MgVN2 in R-3m, (10-10) surface, 5.8 Å film; HSE; electronic DOS in a window of about ±0.2 eV centered on the Fermi energy 0.092 states/eV per atom; spin polarization near the Fermi level 99.75 %; highest spin magnetic moment among all atomic sites 1.659 Bohr magnetons
intermetallic Ag4Sn(110) surface in I4/m, No. 87, 4.6 Å thick; MS-PBEl (remark: doubtful: it includes the strain energy of another functional's geometry); surface energy σ 0.95 J m⁻²
intermetallic RbMg4Bi3 in P4/mmm, No. 123, barium on the rubidium site, site fraction 1/4; r²SCAN; unit cell dimension a 4.791 Å; lattice parameter c 11.24 Å; avg. dopant–NN distance (20 neighbors) 4.324 Å; relative variation of the volume per atom -2.030 %
Ir2I5Br in Cm, No. 8; HSE; theoretical energy band gap 2.26 eV
sodium aluminum arsenide (Na3AlAs2) in Ibam, No. 72, neutral arsenic vacancy, 48-atom host supercell; r²SCAN; total spin magnetic moment of the cell 1 Bohr magnetons; highest spin magnetic moment among all atomic sites 0.059 Bohr magnetons
Zn2Cd3SeTe4 in R3m, No. 160; GGA-PBEsol; theoretical minimum direct band gap 0.460 eV
intermetallic FeCoNi4 in Pmm2, No. 25; GGA-PBEsol; vL (polycrystal) 6.374 km s⁻¹; transverse acoustic velocity vT in polycrystalline form 3.469 km s⁻¹; Debye temperature derived from elastic moduli 525.4 K
Sr2SbBr, (001)-cut slab, approx. thickness: 10 Å, orientation: {100} (parent cubic basis); MS-B86bl; ionization energy 3.67 eV
AlInNi2Pd2Ti2 in P-4m2, No. 115, lithium on the palladium site, site fraction 1/8; r²SCAN; substitutional energy 1.01 eV
intermetallic Mg5TiIr6, (001)-cut slab, roughly 13 Å in thickness, a {110} face of the cubic parent, outermost magnesium substituted with indium; r²SCAN; WF 4.29 eV
Ca2AlGaO5 in P1; HSE (remark: doubtful: it includes the strain energy of another functional's geometry); ΔE_mix vs. Ima2 Ca2Ga2O5 and Ima2 Ca2Al2O5 1.366 meV atom⁻¹
niobium molybdenum nitride (Nb3MoN4) in P-6m2, No. 187; GGA-PBEsol; electronic DOS in a window of about ±0.4 eV centered on the Fermi energy 0.340 states/eV per atom
SrTiPd6 in P4/mmm, neutral Sr vacancy, 32-atom cell; HSE; electronic DOS in a window of about ±0.4 eV centered on the Fermi energy 0.372 states/eV per atom
LuTlS2 in R-3m, (11-20) surface, 7.7 Å film; GAM; ionization energy 4.85 eV
wurtzite ZnS in P63mc, No. 186, rhodium on the zinc site, site fraction 1/18; GGA-PBEsol; total spin magnetic moment of the cell 3 Bohr magnetons; highest spin magnetic moment among all atomic sites 1.484 Bohr magnetons
FeTi2Si2 in C2/m, Ga substituting for Si (next to 3 Fe, 1 Si and 5 Ti), 1 in 12; r²SCAN; unit cell dimension a 9.314 Å; b 3.788 Å; lattice parameter c 8.933 Å; avg. dopant–NN distance (9 neighbors) 2.539 Å; relative variation of the volume per atom 0.813 %
GeSSe in P21/c, No. 14; DFT-LDA (remark: doubtful: it includes the strain energy of another functional's geometry); formation energy -0.26 eV atom⁻¹
cobalt palladium silicide (CoPd3Si4) in Pm, No. 6; r²SCAN+rVV10+SOC; electronic DOS in a window of about ±0.4 eV centered on the Fermi energy 0.263 states/eV per atom
intermetallic ScPtAgIn(110) surface in F-43m, No. 216, 7.0 Å thick; HSE; WF 4.16 eV
GaInO3 II, mercury on the indium site, site fraction 1/8; GGA-PBEsol; substitutional energy 4.55 eV
BaMg2CuIn in Fmm2; r²SCAN; theoretical energy band gap 0.00 eV
Zr2CoNiSb2 in I-42d; r²SCAN; volume 18.8 Å3/atom
intermetallic Ru3CuAl6 in Amm2, No. 38; GGA-PBEsol; formation energy -0.54 eV atom⁻¹
hafnium vanadium germanide (HfVGe) in P4/nmm, No. 129, (001) facet, 14.4 Å thick; MS0; electronic DOS in a window of about ±0.2 eV centered on the Fermi energy 0.949 states/eV per atom
intermetallic Ta2RhCo in Pmmm, No. 47; GGA-PBEsol; bulk modulus B 251 GPa
BiSc8SbTe6 in Immm, No. 71; GGA-PBEsol; electronic DOS in a window of about ±0.4 eV centered on the Fermi energy 0.638 states/eV per atom; ΔE_mix vs. Cmmm Sc4SbTe3 and Cmmm Sc4BiTe3 0.251 meV atom⁻¹
intermetallic VPt4Pd2 in C2/m, No. 12; PET-MAD-S 1.6 (machine-learned potential); volume 14.9 Å3/atom
titanium palladium gallium antimonide (Ti2Pd2GaSb) in I-42d, No. 122; SevenNet-0 (machine-learned potential); C44 15.62 GPa; Poisson's ratio (Hill) 0.436; vL (polycrystal) 4.286 km s⁻¹; transverse acoustic velocity vT in polycrystalline form 1.444 km s⁻¹; Debye temperature derived from elastic moduli 183.5 K
Gd3FeAlS7 in P63; ωB97X; highest spin magnetic moment among all atomic sites 6.846 Bohr magnetons
Ga2Al2Te5Se in P1; PBEsol+D3(BJ) (remark: doubtful: it includes the strain energy of another functional's geometry); ΔE_mix vs. Cc GaAlTe3 and Cc GaAlSe3 0.682 meV atom⁻¹
Ca4PBr5 in C2/m, No. 12; HSE; unit cell dimension a 18.32 Å; b 4.226 Å; lattice parameter c 8.340 Å
intermetallic VCu5 in P2/m, No. 10; optPBE-vdW; electronic DOS in a window of about ±0.4 eV centered on the Fermi energy 0.719 states/eV per atom; spin polarization near the Fermi level 25.47 %; highest spin magnetic moment among all atomic sites 1.771 Bohr magnetons